Computed values

According to transition-state theory on r²SCAN+rVV10, the reaction Si-H* + SiCl4 → Si-SiCl3* + HCl (ligand exchange on a hydrogen-ended surface) on Si(111), with one H on each top Si atom (1.15 nm² cell) (remark: not checked against measurements) has a log10 of the gas-surface reaction rate per available site (s⁻¹) at a reactant partial pressure of 1 Torr and 100 °C of -30.4, a log10 of the gas-surface reaction rate per available site (s⁻¹) at a reactant partial pressure of 1 Torr and 200 °C of -23.5, a log10 of the gas-surface reaction rate per available site (s⁻¹) at a reactant partial pressure of 1 Torr and 300 °C of -19.0, a log10 of the gas-surface reaction rate per available site (s⁻¹) at a reactant partial pressure of 1 Torr and 400 °C of -15.7, a log10 surface reaction rate constant (s⁻¹, from the adsorbed state, 100 °C) of -22.5 and a log10 surface reaction rate constant (s⁻¹, from the adsorbed state, 200 °C) of -15.0.

At the transition-state theory on RPBE//r²SCAN+rVV10 level, the etch step (*O)SiF3 + FNO(g) → *ONO + SiF4(g) (FNO breaking the last Si-O back bond; once the site has reacted with 2 HF) on amorphous SiO2 with a surface OH density of 4.1 nm⁻² (Si site, reactant r(Si-F) = 1.56, 1.57, 1.57 Å and r(Si-O) = 1.60 Å, rupture of the 1.60 Å bond, A_cell = 1.45 nm²) (remark: r2SCAN+rVV10 missed its lab check on barriers; a lower path may exist; one patch of a glass that a learned potential made; one site of one small amorphous model; the products lie above the transition state; the surface is metastable, as it has a lower form) shows a log10 of the forward rate per vacant site (s⁻¹) from the gas at a reactant partial pressure of 1 Torr and 25 °C of -6.9, a log10 of the forward rate per vacant site (s⁻¹) from the gas at a reactant partial pressure of 1 Torr and 250 °C of -3.3 and a log10 of the forward rate per vacant site (s⁻¹) from the gas at a reactant partial pressure of 1 Torr and 600 °C of -1.2.